* Fr₂MnO₄Rb (space group Imm2): r²SCAN+U energy offset ΔE to the next same-spin valence band 0.01 eV
* F₆K₃Ni (space group I4/m): r²SCAN+U energy offset ΔE to the next same-spin valence band 0.90 eV
* Tl2FeSnCl6 (space group P-1): r²SCAN+U+rVV10 energy offset ΔE to the next same-spin valence band 0.25 eV
* Ba₂Cr₃O₇Y (space group Pmmm): r²SCAN+U energy offset ΔE to the next same-spin valence band 0.35 eV
* FO₃Ti₂ (space group Pnnm): r²SCAN+U energy offset ΔE to the next same-spin valence band 0.00 eV
* Cu4O3 (space group I41/amd): DFT-r2SCAN energy offset ΔE to the next same-spin valence band 0.00 eV
* Bi₂NpS₆Tl₃ (space group C2/m): r²SCAN+rVV10 energy offset ΔE to the next same-spin valence band 0.11 eV
* K3YNp2Te6 (space group C2/m): r²SCAN+rVV10 energy offset ΔE to the next same-spin valence band 0.10 eV
* Cs₂Li₂NpS₄ (space group C2/m): r²SCAN+rVV10 energy offset ΔE to the next same-spin valence band 0.04 eV
* TlMnPuBr6 (space group P-31c): r²SCAN+U+rVV10 energy offset ΔE to the next same-spin valence band 0.00 eV, energy distance to the opposite-spin VBM 0.68 eV
* CaF₈Mn₂Pb (space group Cmmm): r²SCAN+U energy offset ΔE to the next same-spin valence band 0.00 eV
* Cs3SrNi2F9 (space group P-3m1): r²SCAN+U energy offset ΔE to the next same-spin valence band 0.00 eV